Simulation summary

Crystal	Symmetry	Functional	Energy of formation [eV/atom]
SrPtZn$_4$	P$\bar{6}$m2	TM	-0.34